DFT results

| crystal | space group | system | theory | remark | result |
|---|---|---|---|---|---|
| hexagonal GaOSc$_3$ (10$\bar{1}$0) surface | P6$_3$/mmc | 15.8 Å film | r²SCAN+rVV10 | - | density of states within about 0.2 eV of the Fermi level 0.951 states/eV per atom |
| CrB-type BNb | - | Al dopant on a B site, 1 in 14 | r2SCAN meta-GGA | - | lattice constant a 3.330 Å; lattice constant b 8.818 Å; lattice constant c 3.210 Å; mean distance from the doped site to its 2 nearest neighbours 2.105 Å; change in volume per atom 3.163 % |
| Cs2K2CdP2 | R-3m | (11-20) surface, 5.8 Å film | SevenNet-0 (machine-learned potential) | - | surface energy 0.14 J/m2 |
| B2 AlNi | - | In dopant on a Ni site, 1 in 16 | BEEF-vdW | doubtful | substitution energy 3.17 eV |
| monoclinic Al$_{10}$AuCuNi$_4$ | C2 | - | PET-OMat-S (machine-learned potential) | - | volume 13.9 Å³/atom |
| Se$_2$Te | - | Ga dopant on a Te site in a sheet, 1 in 16 | r2SCAN meta-GGA | - | lattice constant a 3.926 Å; height between the outermost atoms 3.379 Å; mean distance from the doped site to its 6 nearest neighbours 2.625 Å; change in area per atom -1.503 % |
| monoclinic CGe$_5$Sn$_2$ | Pm | - | r2SCAN meta-GGA | - | density of states within about 0.4 eV of the Fermi level 0.140 states/eV per atom |
| ZrNbV4Ir2 | Pm | - | AM05 | - | calculated band gap 0.00 eV |
| Fe4B3 | C2/c | - | DFT (PBEsol) | - | shortest distance between two atoms 1.816 Å |
| rhombohedral Ca$_2$PtSi | R3m | Ir dopant on a Pt site, 1 in 7 | BEEF-vdW | doubtful: it includes the strain energy of another functional's geometry | substitution energy 0.59 eV |
| tetragonal Ba$_8$Ca (110) surface | I4/mmm | 9.0 Å film | DFT (PBEsol) | - | work function 2.38 eV |
| trigonal LiLuTe$_2$ (11$\bar{2}$0) surface | P$\bar{3}$m1 | 4.2 Å film | HSE06 hybrid DFT | - | calculated band gap 2.56 eV |
| orthorhombic Cu$_5$Pd (100) surface | Cmmm | 5.5 Å film | DFT (PBEsol) | - | calculated band gap 0.00 eV |
| WP4 | C2/c | Te substituting for P (next to 2 P and 2 W), 1 in 24 | r2SCAN meta-GGA | - | substitution energy 2.40 eV |
| EuCd₂Sb₂ | No. 164 | neutral cadmium self-interstitial, simulation box of 30 atoms | DFT (PBEsol) | doubtful | density of states within about 0.4 eV of the Fermi level 0.828 states/eV per atom |
| monoclinic S$_2$Sb$_6$Se$_2$Te$_5$ | C2/m | two-dimensional (2D) nanosheet, 1 layer | r²SCAN+D3(BJ) | - | cleavage energy 0.30 J/m2 |
| monoclinic AlGaInP$_3$ | Pm | neutral antisite In on the P sublattice (next to 1 Al, 1 Ga and 2 In), 24-atom cell | vdW-DF3-opt1 | - | calculated gap between filled and empty levels 0.000 eV |
| rhombohedral Ca$_3$S$_4$Sb$_2$Te$_2$ | R$\bar{3}$m | As dopant on a S site (next to 3 Ca and 3 Sb), 1 in 16 | rVV10 | - | substitution energy 2.16 eV |
| Pt5Cu2Ga | Pbam | (100) surface, 13.4 Å film | DFT (PBEsol) | - | density of states within about 0.2 eV of the Fermi level 0.677 states/eV per atom |
| monoclinic BiSbTa$_{10}$ | C2/m | - | HISS | - | calculated band gap 0.00 eV |
| cubic AlIrPdZr | F$\bar{4}$3m | - | r²SCAN+rVV10 | - | density of states within about 0.2 eV of the Fermi level 0.529 states/eV per atom; mean Fermi velocity 4.915 10⁵ m/s |
| orthorhombic CrGaSe$_3$ | Cmc2$_1$ | two-dimensional (2D) nanosheet, 1 layer | r²SCAN+rVV10 | - | cleavage energy 0.31 J/m2 |
| tetragonal MgNNi | P4$_2$/mmc | Mn dopant on a Mg site, 1 in 8 | DFT-LDA | doubtful: it includes the strain energy of another functional's geometry | substitution energy 1.30 eV |
| tetragonal GaGeMn | P4/nmm | Sb dopant on a Ge site, 1 in 8 | HSE06 hybrid DFT | doubtful | net spin moment of the cell 31.06 μB |